Q: What does GGA-PBEsol give for Mg2Cd3SeSTe3 (C2221)?
A: The average electron effective mass is 0.13 m_0.

Task: estimate the rMGGAC result for KLiNb2O6 (R3) (remark: doubtful).
Answer: average electron effective mass 2.23 m_0

Q: What does GGA-PBEsol give for YBi2ScO6 (P1) (remark: doubtful)?
A: The average electron effective mass is 0.83 m_0.

Q: What does GGA-PBEsol give for trigonal BaSr2Zr2PbO9 (P3m1)?
A: The average electron effective mass is 0.71 m_0.

Task: estimate the r²SCAN result for Bi2S2Se (Immm) (remark: doubtful).
Answer: average electron effective mass 0.18 m_0

Task: estimate the r²SCAN+SOC result for BaAg2SiS2Te2 (C2).
Answer: average electron effective mass 0.49 m_0

Q: What does MS-PBEl give for monoclinic InSbSTe2 (Pm)?
A: The average electron effective mass is 0.22 m_0.

Q: What does r²SCAN+D3(BJ) give for triclinic SeS3 (P1)?
A: The average electron effective mass is 0.39 m_0.

Q: What does r²SCAN give for triclinic Zn2Cd4S5Se (P1)?
A: The average electron effective mass is 0.15 m_0.

Q: What does rVV10 give for a sheet of MgAl2Se4 (R-3m) (2 layers)?
A: The average electron effective mass is 0.15 m_0.

Task: estimate the LDA+SOC result for trigonal LaPtI (P-3m1).
Answer: average electron effective mass 1.14 m_0

Task: estimate the MGGAC result for orthorhombic LiGaSeS (I2_12_12_1).
Answer: average electron effective mass 0.40 m_0

Task: estimate the r²SCAN result for La2YIn3Se5S (P1).
Answer: average electron effective mass 0.78 m_0

Q: What does LDA give for orthorhombic MgScGaSe4 (P222)?
A: The average electron effective mass is 0.32 m_0.

Q: What does SCAN give for cubic RbBaHgBi (F-43m)?
A: The average electron effective mass is 0.18 m_0.

Q: What does TASK give for Ba2ZrMnO6 (Fm-3m) (remark: not the ground state; doubtful)?
A: The average electron effective mass is 0.42 m_0.